{"formula": "hydroxylated hexagonal La₂O₃(0001) surface with 10.0 OH/nm²", "case": "reaction O-H* + ZrCp(NMe2)3 → O-Zr(C5H5)(NMe2)2* + HNMe2 (first ligand exchange), slab model with a 1.20 nm² lateral cell", "xc": "transition-state theory on rev-vdW-DF2//r2SCAN+rVV10", "remark": "r2SCAN+rVV10 missed its lab check on barriers", "lg(k/s⁻¹), adsorbed state → TS, at 100 °C": 9.7, "lg(k/s⁻¹), adsorbed state → TS, at 200 °C": 10.3, "lg(k/s⁻¹), adsorbed state → TS, at 300 °C": 10.6, "lg(k/s⁻¹), adsorbed state → TS, at 400 °C": 10.9}
{"formula": "clean Si(001)-(2×1) apart from the reaction site", "case": "reaction SiH2Cl* → SiH2* + Cl* (decomposition of an adsorbed fragment; the group's Cl moves to a surface Si atom that is three or more bonds from its site, and its Si atom bonds to a surface Si atom that is two bonds from its site) at the two atoms of one dimer (Si-SiH2Cl and Ge-Cl), slab model with a 2.36 nm² lateral cell", "xc": "transition-state theory on RPBE//r2SCAN+rVV10", "remark": "r2SCAN+rVV10 missed its lab check on barriers; a lower path may exist; a state with two lone dangling bonds may have a lower, spin-polarized form", "log10 of the rate coefficient for crossing the barrier, in s⁻¹, at 400 °C": 5.8, "log10 of the rate coefficient for crossing the barrier, in s⁻¹, at 600 °C": 7.1, "log10 of the rate coefficient for crossing the barrier, in s⁻¹, at 800 °C": 8.0, "log10 of the rate coefficient for crossing the barrier, in s⁻¹, at 1000 °C": 8.6}
{"formula": "otherwise clean 2×1 surface of fully strained Si₀.₂₅Ge₀.₇₅(001) on Si, in-plane strain −3.0%", "case": "reaction Cl* + H* → HCl(g) (recombinative desorption) at neighbouring atoms of two dimers in one row (Si-Cl and Si-H), slab model with a 2.36 nm² lateral cell", "xc": "transition-state theory on RPBE//r2SCAN+rVV10", "remark": "r2SCAN+rVV10 missed its lab check on barriers; a state with two lone dangling bonds may have a lower, spin-polarized form; one random arrangement of the alloy; the products lie above the transition state; the saddle may be that of another motion", "log10 of the rate coefficient for crossing the barrier, in s⁻¹, at 300 °C": -3.7, "log10 of the rate coefficient for crossing the barrier, in s⁻¹, at 400 °C": -1.0, "log10 of the rate coefficient for crossing the barrier, in s⁻¹, at 500 °C": 1.0}
{"formula": "H-terminated Si(100)-(2×1), one H per dimer atom", "case": "etch step (*Si)2(*SiH)SiF + HF(g) + HF(g) → (*Si)(*SiH)SiF2 + *SiH + HF(g) (HF breaking the Si-Si back bond, with a second HF as the proton's relay), periodic surface cell, 1.18 nm² in area", "xc": "transition-state theory on HSE06-D3(BJ)//r2SCAN+rVV10", "remark": "r2SCAN+rVV10 missed its lab check on barriers", "log10 of the rate coefficient in s⁻¹ for crossing the activation barrier from the adsorbed state, 25 °C": -11.9, "log10 of the rate coefficient in s⁻¹ for crossing the activation barrier from the adsorbed state, 250 °C": -1.6, "log10 of the rate coefficient in s⁻¹ for crossing the activation barrier from the adsorbed state, 600 °C": 3.9}
{"formula": "clean Si(001)-(2×1) under −1.5% biaxial strain", "case": "reaction Sn (adatom) + Si (top layer) → Sn (top layer) + Si (adatom) (an adatom's exchange into the top layer), slab model with a 2.29 nm² lateral cell", "xc": "transition-state theory on r2SCAN+rVV10", "remark": "not checked against measurements; a bare dimer is flat rather than buckled in some state; a spin crossing wasn't calculated", "log10 of the rate coefficient in s⁻¹ for the barrier crossing out of an intermediate at 400 °C": 3.2, "log10 of the rate coefficient in s⁻¹ for the barrier crossing out of an intermediate at 600 °C": 5.5, "log10 of the rate coefficient in s⁻¹ for the barrier crossing out of an intermediate at 800 °C": 6.9, "log10 of the rate coefficient in s⁻¹ for the barrier crossing out of an intermediate at 1000 °C": 7.9}
{"formula": "α-cristobalite SiO₂ cut along the (101) plane and hydroxylated to 4.9 Q³ Si–OH groups per nm²", "case": "etch step (*O)3Hf(OH) + HF(g) + H2O(g) → (*O)3HfF + H2O(g) + H2O(g) (HF replacing OH, with H2O as the proton's relay; Hf in place of the reacting Si atom), simulation box with 1.63 nm² in-plane area", "xc": "transition-state theory on HSE06-D3(BJ)//r2SCAN+rVV10", "remark": "r2SCAN+rVV10 missed its lab check on barriers; a barrierless path may exist; the products lie above the transition state; the saddle may be that of another motion", "log10 of the rate constant of crossing the barrier in s⁻¹ (from an intermediate, 25 °C)": 3.4, "log10 of the rate constant of crossing the barrier in s⁻¹ (from an intermediate, 250 °C)": 7.9, "log10 of the rate constant of crossing the barrier in s⁻¹ (from an intermediate, 600 °C)": 10.3}
{"formula": "AlN(101̄0), outermost Al atoms each bonded to one NH₂, outermost N atoms each bonded to one H", "case": "reaction N-H* + N-AlCl2* → (N)2AlCl* + HCl (later ligand exchange; following N-H* + AlCl3 → N-AlCl2* + HCl; the grafted Al is bonded to one N and two NH2 of the surface), slab model with a 0.93 nm² lateral cell", "xc": "transition-state theory on r2SCAN+rVV10", "remark": "this method missed its lab check on barriers; may be largely strain; other bonds change too; the products lie above the transition state; the saddle may be that of another motion", "log10 of the rate coefficient for crossing the barrier, in s⁻¹, at 100 °C": -12.9, "log10 of the rate coefficient for crossing the barrier, in s⁻¹, at 200 °C": -7.3, "log10 of the rate coefficient for crossing the barrier, in s⁻¹, at 300 °C": -3.7, "log10 of the rate coefficient for crossing the barrier, in s⁻¹, at 400 °C": -1.2}
{"formula": "clean (110)-oriented GaAs surface", "case": "reaction Al (adatom) + Ga (top layer) → Al (top layer) + Ga (adatom) (an adatom's exchange into the top layer), slab model with a 1.35 nm² lateral cell", "xc": "transition-state theory on rev-vdW-DF2//r2SCAN+rVV10", "remark": "not checked against measurements", "log10 of the rate coefficient for crossing the barrier, in s⁻¹, at 400 °C": 7.2, "log10 of the rate coefficient for crossing the barrier, in s⁻¹, at 550 °C": 8.3, "log10 of the rate coefficient for crossing the barrier, in s⁻¹, at 700 °C": 9.0}